Computed values

DFT-r2SCAN gives Cu3AuZn6 (space group P21/m) a Cu 3d orbital occupancy per atom of 9.8, a centroid of the occupied Cu 3d PDOS (E_F = 0) of -3.33 eV, an Au 5d orbital occupancy per atom of 9.8, a centroid of the occupied Au 5d PDOS (E_F = 0) of -5.30 eV, a Zn 3d orbital occupancy per atom of 10 and a centroid of the occupied Zn 3d PDOS (E_F = 0) of -7.83 eV.
r²SCAN+rVV10 gives triclinic C₃₀H₁₈F₄ (space group P1̄, #2) a C 2p orbital occupancy per atom of 2.7, a centroid of the occupied C 2p PDOS (E_VBM = 0) of -5.56 eV, a H 1s orbital occupancy per atom of 0.7, a centroid of the occupied H 1s PDOS (E_VBM = 0) of -6.68 eV, a F 2p orbital occupancy per atom of 5.2 and a centroid of the occupied F 2p PDOS (E_VBM = 0) of -7.07 eV.
DFT-r2SCAN predicts that Sc3HfZr4N8 (space group R-3m) has a N 2p orbital occupancy per atom of 4.2 and a centroid of the occupied N 2p PDOS (E_F = 0) of -4.93 eV.
DFT-r2SCAN gives trigonal ZnCrTeO₆ (space group P3̄1c, #163) a Zn 3d orbital occupancy per atom of 9.9, a centroid of the occupied Zn 3d PDOS (E_VBM = 0) of -4.93 eV, a Cr 3d orbital occupancy per atom of 3.9, a centroid of the occupied Cr 3d PDOS (E_VBM = 0) of -3.04 eV, a Te 5s orbital occupancy per atom of 0.7 and a centroid of the occupied Te 5s PDOS (E_VBM = 0) of -10.17 eV.
DFT-r2SCAN predicts that Yb2CuGe6 (space group C2/m) has a Ge 4s orbital occupancy per atom of 1.3, a centroid of the occupied Ge 4s PDOS (E_F = 0) of -8.60 eV, a Ge 4p orbital occupancy per atom of 2.7 and a centroid of the occupied Ge 4p PDOS (E_F = 0) of -3.23 eV.
r²SCAN+rVV10 predicts that tetragonal Rb₂TeI₆ has a Rb 4p orbital occupancy per atom of 6.0, a centroid of the occupied Rb 4p PDOS (E_VBM = 0) of -10.23 eV, a Te 5s orbital occupancy per atom of 2.0, a centroid of the occupied Te 5s PDOS (E_VBM = 0) of -11.37 eV, a Te 5p orbital occupancy per atom of 3.2 and an I 5p orbital occupancy per atom of 5.4.
DFT-r2SCAN predicts that orthorhombic V₂WIr₅ (space group Pbam, #55) has a V 3d orbital occupancy per atom of 3.8, a centroid of the occupied V 3d PDOS (E_F = 0) of -2.35 eV, a W 5d orbital occupancy per atom of 4.9, a centroid of the occupied W 5d PDOS (E_F = 0) of -3.15 eV, an Ir 5d orbital occupancy per atom of 7.9 and a centroid of the occupied Ir 5d PDOS (E_F = 0) of -3.70 eV.
r²SCAN+U predicts that tetragonal LaFeO₃ (space group P4mm, #99) has an O 2p orbital occupancy per atom of 5.0 and a centroid of the occupied O 2p PDOS (E_VBM = 0) of -2.89 eV.
DFT-r2SCAN gives orthorhombic Ag₉Au₄Zn₁₁ (space group Cmmm, #65) an Ag 4d orbital occupancy per atom of 9.9, a centroid of the occupied Ag 4d PDOS (E_F = 0) of -5.22 eV, an Au 5d orbital occupancy per atom of 9.8, a centroid of the occupied Au 5d PDOS (E_F = 0) of -5.12 eV, a Zn 3d orbital occupancy per atom of 10 and a centroid of the occupied Zn 3d PDOS (E_F = 0) of -7.80 eV.
DFT-r2SCAN gives rhombohedral K₄ZnU₃N₈ (space group R3̄m, #166) a U 5f orbital occupancy per atom of 2.6, a centroid of the occupied U 5f PDOS (E_VBM = 0) of -1.47 eV, a N 2p orbital occupancy per atom of 3.9 and a centroid of the occupied N 2p PDOS (E_VBM = 0) of -1.94 eV.
r²SCAN+U+rVV10 predicts that NH4Fe(SO4)2 (space group R3) has a S 3p orbital occupancy per atom of 1.2, a centroid of the occupied S 3p PDOS (E_VBM = 0) of -6.09 eV, an O 2p orbital occupancy per atom of 4.9 and a centroid of the occupied O 2p PDOS (E_VBM = 0) of -2.88 eV.
DFT-r2SCAN gives hexagonal Co₂ZrGa (space group P6₃/mmc, #194) a Co 3d orbital occupancy per atom of 7.8, a centroid of the occupied Co 3d PDOS (E_F = 0) of -2.15 eV, a Zr 4d orbital occupancy per atom of 3.1, a centroid of the occupied Zr 4d PDOS (E_F = 0) of -2.25 eV, a Ga 4s orbital occupancy per atom of 1.2 and a centroid of the occupied Ga 4s PDOS (E_F = 0) of -7.02 eV.
DFT-r2SCAN predicts that monoclinic Mg₂PdSi₂ (space group C2/m, #12) has a Pd 4d orbital occupancy per atom of 9.4, a centroid of the occupied Pd 4d PDOS (E_F = 0) of -4.38 eV, a Si 3p orbital occupancy per atom of 3.5 and a centroid of the occupied Si 3p PDOS (E_F = 0) of -3.53 eV.
DFT-r2SCAN predicts that RhPd2Sb4 (space group C2/m) has a Sb 5p orbital occupancy per atom of 3.2 and a centroid of the occupied Sb 5p PDOS (E_F = 0) of -3.47 eV.
DFT-r2SCAN predicts that monoclinic Pt₃GaSi₂ (space group P2₁/m, #11) has a Pt 5d orbital occupancy per atom of 9.0, a centroid of the occupied Pt 5d PDOS (E_F = 0) of -4.31 eV, a Ga 4s orbital occupancy per atom of 1.2, a centroid of the occupied Ga 4s PDOS (E_F = 0) of -7.02 eV, a Ga 4p orbital occupancy per atom of 2.1 and a centroid of the occupied Ga 4p PDOS (E_F = 0) of -4.41 eV.
DFT-r2SCAN predicts that tetragonal Ni₇SnAs₂ (space group I4/mmm, #139) has a Ni 3d orbital occupancy per atom of 8.9, a centroid of the occupied Ni 3d PDOS (E_F = 0) of -2.09 eV, a Sn 5s orbital occupancy per atom of 1.4, a centroid of the occupied Sn 5s PDOS (E_F = 0) of -8.92 eV, a Sn 5p orbital occupancy per atom of 3.1 and a centroid of the occupied Sn 5p PDOS (E_F = 0) of -4.50 eV.
r²SCAN+rVV10 predicts that orthorhombic CsK₂InBi₂ (space group Ibam, #72) has a Cs 5p orbital occupancy per atom of 6.0, a centroid of the occupied Cs 5p PDOS (E_VBM = 0) of -9.94 eV, a K 3p orbital occupancy per atom of 6.0, a centroid of the occupied K 3p PDOS (E_VBM = 0) of -14.89 eV, an In 5s orbital occupancy per atom of 1.2 and a centroid of the occupied In 5s PDOS (E_VBM = 0) of -4.99 eV.
DFT-r2SCAN gives skutterudite CeFe₄As₁₂ a Ce 5d orbital occupancy per atom of 2.3, a Ce 4f orbital occupancy per atom of 1.3, a centroid of the occupied Ce 4f PDOS (E_F = 0) of -1.02 eV, a Fe 3d orbital occupancy per atom of 7.0, a centroid of the occupied Fe 3d PDOS (E_F = 0) of -1.71 eV and an As 4s orbital occupancy per atom of 1.7.
DFT-r2SCAN gives trigonal CsNa(NH₂)₂ (space group P3₂21, #154) a Cs 5p orbital occupancy per atom of 5.9, a centroid of the occupied Cs 5p PDOS (E_VBM = 0) of -8.38 eV, a N 2p orbital occupancy per atom of 4.5, a centroid of the occupied N 2p PDOS (E_VBM = 0) of -2.38 eV, a H 1s orbital occupancy per atom of 0.4 and a centroid of the occupied H 1s PDOS (E_VBM = 0) of -5.60 eV.
r²SCAN+rVV10 gives orthorhombic BaY₂S₄ (space group Cmcm, #63) a Ba 5p orbital occupancy per atom of 6.0, a centroid of the occupied Ba 5p PDOS (E_VBM = 0) of -11.73 eV, an Y 4d orbital occupancy per atom of 1.8, a S 3p orbital occupancy per atom of 4.9 and a centroid of the occupied S 3p PDOS (E_VBM = 0) of -1.71 eV.
DFT-r2SCAN gives orthorhombic Ce₂O(AsO₄)₂ (space group Cmce, #64) a Ce 5d orbital occupancy per atom of 1.3, a centroid of the occupied Ce 5d PDOS (E_VBM = 0) of -2.48 eV, a Ce 4f orbital occupancy per atom of 0.9, a centroid of the occupied Ce 4f PDOS (E_VBM = 0) of -1.00 eV, an As 4s orbital occupancy per atom of 0.5 and a centroid of the occupied As 4s PDOS (E_VBM = 0) of -7.64 eV.
r²SCAN+U gives triclinic Fe₅Sb(PO₄)₆ (space group P1, #1) a Fe 3d orbital occupancy per atom of 5.8, a centroid of the occupied Fe 3d PDOS (E_VBM = 0) of -5.41 eV, a Sb 5s orbital occupancy per atom of 0.7, a centroid of the occupied Sb 5s PDOS (E_VBM = 0) of -11.65 eV, a Sb 5p orbital occupancy per atom of 1.1 and a centroid of the occupied Sb 5p PDOS (E_VBM = 0) of -8.39 eV.
r²SCAN+U gives Cs2CrPu3O12 (space group C2/m) a Pu 5f orbital occupancy per atom of 4.7, a centroid of the occupied Pu 5f PDOS (E_VBM = 0) of -2.18 eV, an O 2p orbital occupancy per atom of 4.5 and a centroid of the occupied O 2p PDOS (E_VBM = 0) of -2.85 eV.
DFT-r2SCAN predicts that tetragonal Tb₂Re₃Si₅ (space group P4/mnc, #128) has a Tb 5d orbital occupancy per atom of 2.3, a centroid of the occupied Tb 5d PDOS (E_F = 0) of -3.04 eV, a Re 5d orbital occupancy per atom of 6.3, a centroid of the occupied Re 5d PDOS (E_F = 0) of -2.82 eV, a Si 3p orbital occupancy per atom of 2.7 and a centroid of the occupied Si 3p PDOS (E_F = 0) of -4.09 eV.